V$_2$Mg$_3$O$_8$ (space group #166), temperature: 300, grain: 20, mass of: Mg, mass: 114.8
functional: Boltzmann equation in the hybrid HSE06, with Mg's mass set to 114.8
average lattice thermal conductivity at 300 K for a grain size of 20 nm (BTE, HSE06, atomic mass of one element changed): 2.07 W/(m K)

beta-NaFeO2-type SnMgN$_2$, temperature: 300, grain: 20, mass of: Mg, mass: 65.4
functional: Boltzmann equation in the hybrid HSE06, with Mg's mass set to 65.4
average lattice thermal conductivity at 300 K for a grain size of 20 nm (BTE, HSE06, atomic mass of one element changed): 8.13 W/(m K)